Calculated properties

According to isotropic Eliashberg theory in PBEsol, ReB3 (space group P-6m2) has a superconducting temperature by isotropic Eliashberg theory of 0.0 K. According to isotropic Eliashberg theory in PBEsol, AsKRu (space group P4/nmm, tetragonal) has a superconducting temperature by isotropic Eliashberg theory of 0.0 K. At the isotropic Eliashberg theory in PBEsol level, BiBrPt (space group P4/nmm, tetragonal) shows a superconducting temperature by isotropic Eliashberg theory of 1.3 K. According to isotropic Eliashberg theory in PBEsol, CdMoTi$_2$ (space group P4/mmm, tetragonal) has a superconducting temperature by isotropic Eliashberg theory of 0.9 K. At the isotropic Eliashberg theory in PBEsol level, B$_4$IrTc (space group Pmm2, orthorhombic) shows a superconducting temperature by isotropic Eliashberg theory of 5.8 K. According to isotropic Eliashberg theory in PBEsol, Y4MgAg3 (space group Im-3m) has a superconducting temperature by isotropic Eliashberg theory of 0.2 K. According to isotropic Eliashberg theory in PBEsol, Ac$_2$BrP (space group R-3m, rhombohedral) has a superconducting temperature by isotropic Eliashberg theory of 0.0 K. According to isotropic Eliashberg theory in PBEsol, TlPbBi (space group P-6m2) has a superconducting temperature by isotropic Eliashberg theory of 3.9 K. At the isotropic Eliashberg theory in PBEsol level, gold diantimonide (space group Pa-3, cubic) shows a superconducting temperature by isotropic Eliashberg theory of 0.2 K. Measurements on it find a superconducting temperature of 0.58 K. According to isotropic Eliashberg theory in r2SCAN, B$_4$Ir$_3$Rh$_2$Sr$_2$ (space group F222, orthorhombic) has a superconducting temperature by isotropic Eliashberg theory of 9.6 K. At the isotropic Eliashberg theory in r2SCAN level, ReTcZr (space group Imma, orthorhombic) shows a superconducting temperature by isotropic Eliashberg theory of 17.3 K. At the isotropic Eliashberg theory in PBEsol level, Zr3Cd (space group P4/mmm) shows a superconducting temperature by isotropic Eliashberg theory of 1.7 K. According to isotropic Eliashberg theory in PBEsol, La$_2$LiMg$_3$ (space group P6$_3$/mmc, hexagonal) has a superconducting temperature by isotropic Eliashberg theory of 4.5 K. According to isotropic Eliashberg theory in PBEsol, Hg$_6$MgZr (space group Fm-3m, cubic) has a superconducting temperature by isotropic Eliashberg theory of 1.0 K. According to isotropic Eliashberg theory in PBEsol, AsNb$_2$Sc (space group Cmcm, orthorhombic) has a superconducting temperature by isotropic Eliashberg theory of 0.0 K. At the isotropic Eliashberg theory in PBEsol level, Ag$_2$RaRb$_4$Sr (space group R3m, rhombohedral) shows a superconducting temperature by isotropic Eliashberg theory of 0.0 K.